With r2SCAN, we obtain for P hopping between interstitial positions in cubic W (tungsten) (Pm-3n) (remark: not checked against measurements) an Em (3D diffusion, without ZPE) of 0.44 eV and a zero-point-corrected energy barrier to three-dimensional migration of 0.41 eV. With r2SCAN+rVV10 on rescaled r2SCAN geometries, we obtain for O hopping between interstitial positions in hexagonal NbN (niobium nitride) (P-6m2) (remark: not checked against measurements; a lower path may have been missed) an Em (3D diffusion, without ZPE) of 4.15 eV and an activation energy for three-dimensional migration including r2SCAN zero-point energy of 4.09 eV. With PBEsol on rescaled r2SCAN geometries, we obtain for P hopping between interstitial positions in trigonal Ta2N (ditantalum nitride) (P-31m) (at the energy minimum P displaces one N atom and sits on its lattice site) (remark: not checked against measurements; the lowest interstitial has a host atom off its site, which may take a high barrier to reach; in the undisturbed crystal it would dissolve less, bind to vacancies more strongly and perhaps move faster; reaching this path from the most stable site may cost more) an Em (3D diffusion, without ZPE) of 3.29 eV and an activation energy for three-dimensional migration including r2SCAN zero-point energy of 3.28 eV. With r2SCAN, we obtain for F hopping between interstitial positions in hexagonal Ta2AlC (P6_3/mmc) (remark: not checked against measurements) an Em (3D diffusion, without ZPE) of 8.10 eV and a zero-point-corrected energy barrier to three-dimensional migration of 8.13 eV. Calculations on F migration by the interstitial mechanism in Ni2Al3 (P-3m1) with r2SCAN+rVV10 on rescaled r2SCAN geometries (remark: not checked against measurements; one hop wasn't confirmed by a DFT saddle, so a barrier may be higher; reaching this path from the most stable site may cost more) yield an Em (3D diffusion, without ZPE) of 3.55 eV and an activation energy for three-dimensional migration including r2SCAN zero-point energy of 3.54 eV. Calculations on Ar migration by the interstitial mechanism in Pt (Fm-3m) (at rest Ar takes a site of Pt and pushes that atom out) with r2SCAN (remark: not checked against measurements; run without spin, though r2SCAN would give the crystal moments; the small cell strains the interstitial, raising its energy; the small cell strains the saddle, raising its energy; the barrier differs much at the rougher settings that chose the path; reaching this path from the most stable site may cost more) yield an Em (3D diffusion, without ZPE) of 0.85 eV and a zero-point-corrected energy barrier to three-dimensional migration of 0.84 eV. Calculations on Cl hopping between interstitial positions in orthorhombic TiSi2 (titanium disilicide) (Cmcm) (path involves Si kick-out, forming Cl_Si) with r2SCAN (remark: not checked against measurements; one hop wasn't confirmed by a DFT saddle, so a barrier may be higher; reaching this path from the most stable site may cost more) yield an Em (3D diffusion, without ZPE) of 1.45 eV and a zero-point-corrected energy barrier to three-dimensional migration of 1.42 eV. Calculations on I hopping between interstitial positions in cubic PtAl2 (platinum dialuminide) (Fm-3m) (at the energy minimum I displaces one Pt atom and sits on its lattice site) with PBEsol on rescaled r2SCAN geometries (remark: not checked against measurements; the lowest interstitial has a host atom off its site, which may take a high barrier to reach; in the undisturbed crystal it would dissolve less, bind to vacancies much more strongly and perhaps move faster) yield an Em (3D diffusion, without ZPE) of 2.44 eV and an activation energy for three-dimensional migration including r2SCAN zero-point energy of 2.44 eV.